[r2SCAN molecular dynamics] p(2×2)-reconstructed Si(100) (initially bare, buckled dimers) after an uptake of 13.5 F atoms nm⁻², one impact of a neutral 15 eV Ar atom, incident along the normal, aimed at a point 0.1 Å from the highest atom, which is F, on a line that passes 0.10 Å from F 1.0 Å above the top and 1.01 Å from Si 0.2 Å below the top, slab at 0 K, depths below the host's highest atom, negative above it (remark: the total energy wasn't well conserved; one trajectory, not a mean): kinetic energy of the substrate at t = 96.7 fs = 5.73 eV, kinetic energy of the substrate at t = 138 fs = 4.07 eV, kinetic energy of the substrate at t = 180 fs = 4.17 eV, kinetic energy of the substrate at t = 222 fs = 3.50 eV, kinetic energy of the substrate at t = 294 fs = 3.93 eV, kinetic energy of the substrate at t = 330 fs = 3.57 eV
[r2SCAN molecular dynamics] Mo(110), with half a layer of O in threefold hollows (2×1), one impact of a neutral 35 eV Ar atom, incident along the normal, on a line that passes 0.97 Å from Mo 0.1 Å below the top and 1.70 Å from Mo at the top, slab at 0 K, depths below the host's highest atom, negative above it (remark: one trajectory, not a mean): kinetic energy of the substrate at t = 29.4 fs = 8.68 eV, kinetic energy of the substrate at t = 41.7 fs = 18.31 eV, kinetic energy of the substrate at t = 53.3 fs = 14.89 eV, kinetic energy of the substrate at t = 64.6 fs = 11.60 eV, kinetic energy of the substrate at t = 85.3 fs = 10.98 eV, kinetic energy of the substrate at t = 95.6 fs = 8.61 eV